Crystal, Space group, Theory, Result
Sc6RhO12, R-3, r2SCAN meta-GGA, elastic constant (C11) 253 GPa; elastic constant (C12) 146 GPa; elastic constant (C13) 116 GPa; elastic constant (C33) 301 GPa; elastic constant (C44) 89.6 GPa; elastic constant (C14) -22.3 GPa
Mg2In2Se4S, P-3m1, r²SCAN+rVV10, elastic constant (C11) 81.5 GPa; elastic constant (C12) 35.4 GPa; elastic constant (C13) 16.6 GPa; elastic constant (C33) 56.1 GPa; elastic constant (C44) 11.2 GPa; elastic constant (C14) 4.4 GPa
SrRh5P2, Immm, r2SCAN meta-GGA, elastic constant (C11) 239 GPa; elastic constant (C12) 121 GPa; elastic constant (C13) 122 GPa; elastic constant (C22) 321 GPa; elastic constant (C23) 129 GPa; elastic constant (C33) 211 GPa
HfTiRh2Bi2, Pm, r2SCAN meta-GGA, elastic constant (C44) 48.1 GPa; elastic constant (C55) 48.9 GPa; elastic constant (C66) 52.2 GPa; elastic constant (C15) 0.3 GPa; elastic constant (C25) -0.2 GPa; elastic constant (C35) -0.1 GPa
Sr3MnO5, I4/mcm, r²SCAN+U, elastic constant (C11) 144 GPa; elastic constant (C12) 45.5 GPa; elastic constant (C13) 66.4 GPa; elastic constant (C33) 170 GPa; elastic constant (C44) 47.8 GPa; elastic constant (C66) 51.0 GPa
Sr3ZnCoO6, C2/c, r²SCAN+U, elastic constant (C44) 61.2 GPa; elastic constant (C55) 91.2 GPa; elastic constant (C66) 47.7 GPa; elastic constant (C15) 25.4 GPa; elastic constant (C25) -9.4 GPa; elastic constant (C35) -5.1 GPa
MgAu5, C2/m, r2SCAN meta-GGA, elastic constant (C11) 178 GPa; elastic constant (C12) 125 GPa; elastic constant (C13) 110 GPa; elastic constant (C22) 168 GPa; elastic constant (C23) 112 GPa; elastic constant (C33) 178 GPa
ErMoB3, P2_1/m, r2SCAN meta-GGA, elastic constant (C46) 7.3 GPa
Sc8AsP3Se4, R-3m, r2SCAN meta-GGA, elastic constant (C11) 174 GPa; elastic constant (C12) 46.5 GPa; elastic constant (C13) 57.4 GPa; elastic constant (C33) 157 GPa; elastic constant (C44) 73.7 GPa; elastic constant (C14) -17.5 GPa
Ti5Rh6Ge, P2/m, r2SCAN meta-GGA, elastic constant (C46) 21.4 GPa
KV3O6(SeO3)2, P6_3, r2SCAN meta-GGA, elastic constant (C11) 93.5 GPa; elastic constant (C12) 44.3 GPa; elastic constant (C13) 9.3 GPa; elastic constant (C33) 32.1 GPa; elastic constant (C44) 15.4 GPa
Ba2CaP2, P21/c, r²SCAN+rVV10, elastic constant (C11) 53.3 GPa; elastic constant (C12) 29.5 GPa; elastic constant (C13) 22.0 GPa; elastic constant (C22) 49.0 GPa; elastic constant (C23) 27.8 GPa; elastic constant (C33) 64.0 GPa
La6AsP4, Cmcm, r²SCAN+rVV10, elastic constant (C11) 124 GPa; elastic constant (C12) 51.0 GPa; elastic constant (C13) 36.2 GPa; elastic constant (C22) 104 GPa; elastic constant (C23) 47.5 GPa; elastic constant (C33) 98.0 GPa
YInGa2S6, C2/c, r2SCAN meta-GGA, elastic constant (C44) 37.3 GPa; elastic constant (C55) 32.0 GPa; elastic constant (C66) 22.6 GPa; elastic constant (C15) 1.8 GPa; elastic constant (C25) 4.9 GPa; elastic constant (C35) -6.2 GPa
Sc6GaP2Se3, C2/m, r2SCAN meta-GGA, elastic constant (C46) -10.7 GPa
La7GeP5, Cmcm, r²SCAN+rVV10, elastic constant (C11) 122 GPa; elastic constant (C12) 52.0 GPa; elastic constant (C13) 35.4 GPa; elastic constant (C22) 106 GPa; elastic constant (C23) 47.7 GPa; elastic constant (C33) 103 GPa